Computed values

Q: What does r2SCAN meta-GGA give for LaKO2 [No. 194] (remark: without LO-TO splitting)?
A: The highest-frequency Γ mode without LO–TO splitting is 443 cm⁻¹.

Q: What does PET-OMat-S (machine-learned potential) give for GaNi2Cu2Zr [No. 44] (+1% biaxial strain in the (001) plane)?
A: The strain energy is 1.434 meV atom⁻¹ and the average in-plane stress (tensile positive) is 1.645 GPa.

Q: What does DFT (PBEsol) give for ilmenite-type sodium manganese trichloride (-3% biaxial strain in the (11-20) plane)?
A: The magnetic moment is 1.00 μB/atom.

Task: estimate the PET-OMAD-S (machine-learned potential) result for SnGe4C [No. 119].
Answer: lowest q = 0 optical phonon frequency ν_opt (minus sign if imaginary) 54.33 cm⁻¹

Q: What does r2SCAN meta-GGA give for GeSi5C6 [No. 25]?
A: The B0 is 221 GPa.

Q: What does HSEsol give for AuK2Br3Cl [No. 38]?
A: The ω_max(Γ) of the simulation cell is 248.0 cm⁻¹ and the enthalpy of mixing ΔH_mix from the P4/mmm end members K2AuBr4 and K2AuCl4 is -0.359 meV atom⁻¹.

Q: What does DFT (PBEsol) give for PtPdBa2Ge6 [No. 38]?
A: The θD from the mean sound velocity is 283.8 K.

Q: What does mBEEF give for AlPd3 [No. 221] (on the lattice of Pd3In)?
A: The density of electronic states g(E) within roughly 0.2 eV on either side of the Fermi level is 0.839 states/eV per atom and the avg. Fermi velocity vF is 3.366 10⁵ m/s.

Task: estimate the rev-vdW-DF2 result for Cr2CaAs2 [No. 164] (remark: not the ground state).
Answer: density of electronic states g(E) within roughly 0.2 eV on either side of the Fermi level 0.570 states/eV per atom, spin polarization ratio near the Fermi energy 4.54 % and highest spin magnetic moment among all atomic sites 3.545 μ_B

Q: What does r2SCAN meta-GGA give for Sr3Sc2Ag2O5Se2 [I4/mmm]?
A: The volume per atom is 17.1 Å³/atom.

Q: What does HISS give for InMn [No. 191]?
A: The volume per atom is 23.4 Å³/atom.

Q: What does r2SCAN+D3(BJ) give for Ba2MgV2O8 [R-3m] (remark: doubtful)?
A: The hole effective mass (harmonic mean over directions) is 1.805 m0.

Q: What does DFT (PBEsol) give for Cd2Zn2SSe3 [Amm2]?
A: The E_form is -0.63 eV/atom.

Q: What does PET-OMat-S (machine-learned potential) give for NiCo3Zr8 [No. 89]?
A: The speed of sound (shear waves, polycrystal) is 1.486 km/s and the θD from the mean sound velocity is 190.1 K.

Task: estimate the MACE-MPA-0 (machine-learned potential) result for AuCs3Cl2 [No. 139].
Answer: B0 11 GPa

Task: estimate the DFT (PBEsol) result for ScKTeSe [No. 1].
Answer: hole effective mass (harmonic mean over directions) 0.329 m0, GH 22.61 GPa, modulus of elasticity (Hill average) 56.28 GPa, ω_max(Γ) of the simulation cell 256.7 cm⁻¹, enthalpy of mixing ΔH_mix from the R-3m end members KScSe2 and KScTe2 16.36 meV atom⁻¹ and Voigt-Reuss-Hill Poisson ratio ν_VRH 0.244

Task: estimate the PET-MAD-S 1.6 (machine-learned potential) result for Cd3Hg2S4Te [Imm2] (+3% biaxial strain in the (100) plane).
Answer: volume per atom 28.2 Å³/atom

Q: What does HSE06 hybrid DFT give for ordered Hf0.5Zr1.5Hg [No. 99] (on the lattice of HfZr3Pt2)?
A: The density of electronic states g(E) within roughly 0.2 eV on either side of the Fermi level is 0.626 states/eV per atom.

Task: estimate the rigid-ion Morse (force field) result for rocksalt zinc oxide (+5.4% shear strain between [110] and [001]).
Answer: strain energy 10.19 meV atom⁻¹ and shear stress 6.682 GPa

Q: What does DFT (PBEsol) give for Ag2RbCsTe2 [No. 164] (on the lattice of CsKAg2Te2)?
A: The lowest q = 0 optical phonon frequency ν_opt (minus sign if imaginary) is 39.25 cm⁻¹.

Task: estimate the MACE-MPA-0 (machine-learned potential) result for In4TaHf [No. 123] (+1% biaxial strain in the (001) plane).
Answer: lowest q = 0 optical phonon frequency ν_opt (minus sign if imaginary) 53.65 cm⁻¹

Task: estimate the r2SCAN meta-GGA result for Zn3CaSeTe3 [No. 160] (+0.8% biaxial strain in the (0001) plane).
Answer: relative change in the (0001) interplanar spacing -0.536 %

Q: What does DFT-LDA give for MnCdZnO3 [P-3m1] (remark: not the ground state)?
A: The magnetic moment is 0.83 μB/atom.

Task: estimate the MACE-MPA-0 (machine-learned potential) result for InAgAu4 [No. 12].
Answer: volume per atom 18.7 Å³/atom